initially bare monoclinic HfO2(-111), then modified (added HBr: 0.8 per nm²), recoil ejection of OH from the surface, kick along the outward normal to the group OH as a whole, which has 2 O-Hf bonds to the surface and whose O lies 1.11 Å below the highest atom, 1.31 nm² cell at 0 K, one trajectory after a recoil of 7.527 eV by r2SCAN molecular dynamics → OH center-of-mass kinetic energy along the surface normal at 5.97 fs 6.38 eV, OH center-of-mass kinetic energy along the surface normal at 12.69 fs 4.51 eV, OH center-of-mass kinetic energy along the surface normal at 20.54 fs 3.00 eV, OH center-of-mass kinetic energy along the surface normal at 29.46 fs 2.00 eV, OH center-of-mass kinetic energy along the surface normal at 41.46 fs 1.38 eV, OH center-of-mass kinetic energy along the surface normal at 54.62 fs 1.03 eV